crystal	space group	theory	result
AuCa	Cmcm	DFT (r2SCAN)	intraband plasma frequency 4.80 eV; vF,rms 5.84 ×10⁵ m/s; figure of merit ρ0λ 14.3 ×10⁻¹⁶ Ω m²; smallest principal plasma frequency 3.92 eV; maximum Drude plasma frequency 5.85 eV; resistivity × MFP along the best axis 10.4 ×10⁻¹⁶ Ω m²
Al₃Ni₄Y₂	Cmce	DFT (r2SCAN)	intraband plasma frequency 3.27 eV; vF,rms 3.43 ×10⁵ m/s; figure of merit ρ0λ 16.6 ×10⁻¹⁶ Ω m²; smallest principal plasma frequency 2.94 eV; maximum Drude plasma frequency 3.65 eV; resistivity × MFP along the best axis 14.0 ×10⁻¹⁶ Ω m²
CoGa₃Ge₂Hf₃	P6̄2m	DFT (r2SCAN)	intraband plasma frequency 3.14 eV; vF,rms 4.01 ×10⁵ m/s; figure of merit ρ0λ 21.6 ×10⁻¹⁶ Ω m²; smallest principal plasma frequency 2.97 eV; maximum Drude plasma frequency 3.22 eV; resistivity × MFP along the best axis 21.1 ×10⁻¹⁶ Ω m²
Bi₃Sb₂SeY₆	C2/m	r²SCAN+rVV10	intraband plasma frequency 2.94 eV; vF,rms 6.91 ×10⁵ m/s; figure of merit ρ0λ 40.3 ×10⁻¹⁶ Ω m²; smallest principal plasma frequency 2.71 eV; maximum Drude plasma frequency 3.11 eV; resistivity × MFP along the best axis 36.2 ×10⁻¹⁶ Ω m²
BHf₅In₃	P6₃/mcm	DFT (r2SCAN)	intraband plasma frequency 2.85 eV; vF,rms 3.69 ×10⁵ m/s; figure of merit ρ0λ 23.8 ×10⁻¹⁶ Ω m²; smallest principal plasma frequency 1.48 eV; maximum Drude plasma frequency 4.48 eV; resistivity × MFP along the best axis 10.3 ×10⁻¹⁶ Ω m²
HfZr2Zn6	P6/mmm	DFT (r2SCAN)	intraband plasma frequency 4.31 eV; vF,rms 4.25 ×10⁵ m/s; figure of merit ρ0λ 11.9 ×10⁻¹⁶ Ω m²; smallest principal plasma frequency 4.20 eV; maximum Drude plasma frequency 4.52 eV; resistivity × MFP along the best axis 10.4 ×10⁻¹⁶ Ω m²
CoSn₄	Fdd2	DFT (r2SCAN)	intraband plasma frequency 3.62 eV; vF,rms 4.97 ×10⁵ m/s; figure of merit ρ0λ 20.3 ×10⁻¹⁶ Ω m²; smallest principal plasma frequency 2.97 eV; maximum Drude plasma frequency 4.38 eV; resistivity × MFP along the best axis 14.5 ×10⁻¹⁶ Ω m²
Bi₂Ir₃S₂	C2/m	DFT (r2SCAN)	intraband plasma frequency 2.63 eV; vF,rms 4.21 ×10⁵ m/s; figure of merit ρ0λ 32.8 ×10⁻¹⁶ Ω m²; smallest principal plasma frequency 2.35 eV; maximum Drude plasma frequency 3.05 eV; resistivity × MFP along the best axis 27.8 ×10⁻¹⁶ Ω m²
LaCo2BC	Cmcm	DFT (r2SCAN)	intraband plasma frequency 2.25 eV; vF,rms 2.00 ×10⁵ m/s; figure of merit ρ0λ 21.5 ×10⁻¹⁶ Ω m²; smallest principal plasma frequency 2.07 eV; maximum Drude plasma frequency 2.49 eV; resistivity × MFP along the best axis 17.1 ×10⁻¹⁶ Ω m²
C15 LaRh₂	-	DFT (r2SCAN)	intraband plasma frequency 3.69 eV; vF,rms 4.83 ×10⁵ m/s; figure of merit ρ0λ 17.9 ×10⁻¹⁶ Ω m²
MgPd₆Y₅	Immm	DFT (r2SCAN)	intraband plasma frequency 4.54 eV; vF,rms 5.55 ×10⁵ m/s; figure of merit ρ0λ 14.1 ×10⁻¹⁶ Ω m²; smallest principal plasma frequency 4.12 eV; maximum Drude plasma frequency 5.19 eV; resistivity × MFP along the best axis 11.2 ×10⁻¹⁶ Ω m²
HfCoP	P21/m	DFT (r2SCAN)	intraband plasma frequency 1.89 eV; vF,rms 2.43 ×10⁵ m/s; figure of merit ρ0λ 35.6 ×10⁻¹⁶ Ω m²; smallest principal plasma frequency 1.51 eV; maximum Drude plasma frequency 2.48 eV; resistivity × MFP along the best axis 22.6 ×10⁻¹⁶ Ω m²